Simulation summary

2H-MoTe₂ (space group P6₃/mmc), rhodium-on-molybdenum substitution by DD-RSH-CAM => distance from the Rh atom to its nearest neighbour, Te (charge +1) 2.59 Å, displacement of the Rh atom from the lattice site (charge +1) 0.32 Å, distance from the Rh atom to its nearest neighbour, Te (charge 0) 2.60 Å, displacement of the Rh atom from the lattice site (charge 0) 0.31 Å, distance from the Rh atom to its nearest neighbour, Te (charge -1) 2.62 Å, displacement of the Rh atom from the lattice site (charge -1) 0.29 Å